Computed values

Within RPBE//rev-vdW-DF2, cyclo-[C(CH$_2$CH$_3$)CH$_2$CH$_2$CH$_2$CH] on Al-terminated RuAl(100) (remark: the same calculation in rev-vdW-DF2 missed its lab check) is found to have an adsorption energy, with more negative values meaning stronger binding of 0.17 eV and a ΔE$_{form}$ (ref. CH$_4$(g) and H$_2$(g)) of 6.96 eV.
Within PBEsol, TiO$_2$ in the rutile structure ((100) film strained by 25% of its lattice mismatch with WO$_2$, C2 phase) (remark: not checked against measurements; its symmetry isn't settled) is found to have a calculated VBM–CBM gap of 1.92 eV.
the production of NCO⁻ plus SiF by dissociative attachment of a free electron to vapor-phase SiF(NCO) was studied in r²SCAN-D4//ωB97X-D3(BJ) (remark: not checked against measurements), where its thermodynamic energy threshold E$_{thr}$ at 0 K equals 1.48 eV.
Within r²SCAN+rVV10, wurtzite ZnO with Sr on 25% of the cation sites (stress-free, one quasi-random Zn36Sr12O48 cell) is found to have a V per cation of 26.70 Å³, a c/a lattice parameter ratio of 1.577 and an internal parameter u averaged over the cell of 0.3868.